Simulation summary

When Na2HPS4 (space group Cm) is calculated with PBEsol, the volume per atom is 22.2 Å^3/atom.

When tetragonal Co$_{2}$MnPd (space group P4mm) is calculated with AM05, the volume per atom is 12.2 Å^3/atom.